Simulation summary

Formula; Symmetry; System; Functional; Remark; Result
Mn3Fe2Co3; Pmm2; -; PBEsol; doubtful; cell volume per atom 10.0 Å³ per atom
zircon-type ScVO4; -; W_Sc defect, 1 of 6 replaced; PBEsol; doubtful: the cell isn't fully relaxed; "net spin magnetic moment per cell 0.852 μ_B; highest spin magnetic moment among all atomic sites 0.261 μ_B"